| Compound | Space group | Functional | Result |
|---|---|---|---|
| RhPtIn4 intermetallic | P4/mmm | r²SCAN | field gradient Vzz (Pt) 0.65 ×10²¹ V/m²; field gradient's asymmetry (Pt) 0.00 |
| Sc3NiIr2 | P4/mmm | r²SCAN | quadrupole coupling size (Ir) 168 MHz; highest NQR line (Ir) 83.8 MHz |
| Sc6AuBi2 intermetallic | P-62m | r²SCAN | field gradient Vzz (Au) 8.50 ×10²¹ V/m²; field gradient's asymmetry (Au) 0.00; quadrupole coupling size (Au) 112 MHz; highest NQR line (Au) 56.2 MHz; field gradient Vzz (Bi) 0.72 ×10²¹ V/m² |
| CrFeIr intermetallic | P-6m2 | r2SCAN with spin–orbit coupling | magnetic anisotropy constant 1.35 MJ/m³; magnetic anisotropy energy 0.17 meV per magnetic atom |
| Ba4PtAg3 intermetallic | Pmm2 | r²SCAN | field gradient Vzz (Pt) -12.9 ×10²¹ V/m²; field gradient's asymmetry (Pt) 0.67 |
| KCoMnS3 | P21/m | r2SCAN shifted to the HSE06 gap | direct absorption at 589 nm 5.2 per μm |
| Sc5MnRh6 intermetallic | Immm | r2SCAN with spin–orbit coupling | magnetic anisotropy constant 0.013 MJ/m³; magnetic anisotropy energy 0.016 meV per magnetic atom |
| lithium rhodium oxide (Li3RhO4) | C2/m | r2SCAN with spin–orbit coupling | magnetic anisotropy constant 0.091 MJ/m³; magnetic anisotropy energy 0.040 meV per magnetic atom |